According to ωB97M(2)//PBE0-D3(BJ), the gas-phase reaction NbF4(NiPr2) → NbF4 + NiPr2 (remark: not checked against measurements) has a bond dissociation enthalpy at 298 K of 312.3 kJ/mol.
At the r2SCAN+rVV10 level, the reaction Si-O + H2O → Si-OH + H-O of one molecule with one Si-O bond in amorphous SiO2 with one OH group per six Si atoms (Si36O75H6 model) (lowest found in a search over such bonds) (remark: this method missed its lab check on reaction energies; the glass is a bond-switching model) shows a reaction energy (from the free gas and the empty glass, negative if favourable) of -0.86 eV.